At the Monte Carlo on r2SCAN's valleys level, orthorhombic ZnPt3O6 (Cmmm) (bands: r2scan, direction: fastest, kelvin: 300, field: 300, length: 50) (remark: with couplings borrowed from higher states, still rising where the simulation ends) shows a peak electron drift velocity of 0.67 10⁷ cm/s.

At the Boltzmann equation in the hybrid HSE06, with Ba's mass set to 87.6 level, monoclinic BaTi(PO4)2 (C2/c) (temperature: 300, mass of: Ba, mass: 87.6) shows a wave-like tunneling fraction of κL at 300 K from the HSE06 Boltzmann transport equation with one element's atomic mass altered of 25.02 %, a four-phonon scattering fraction for heat-carrying phonons at 300 K (BTE, HSE06, one element's mass changed) of 18.6 %, a Λ50% of κL accumulation (300 K, BTE, HSE06, one element's mass changed) of 2.3 nm, an a-axis phonon thermal conductivity κph at T = 300 K from HSE06 Boltzmann transport with one element's mass artificially changed of 1.25 W m⁻¹ K⁻¹, a b-axis lattice thermal conductivity κ_lat at 300 K with mass substitution on one element (HSE06, phonon BTE) of 2.53 W m⁻¹ K⁻¹ and a c-axis κL at 300 K (HSE06, phonon BTE, one element's mass modified) of 1.78 W m⁻¹ K⁻¹.

At the r2SCAN level, hexagonal Lu6MoSb2 (P-62m) shows a formation energy of -0.60 eV/atom.

At the r2SCAN+U with independent particles and r2SCAN+U's gap level, orthorhombic TbVO3 (Pnma) shows a spread in the absorption edge across light polarizations of 0.08 eV, an ε∞ (IPA) of 5.47, an abs. coeff. (589 nm) of 0.21 per μm and a theoretical maximum solar cell efficiency for a film 30 nm thick of 6.05 %.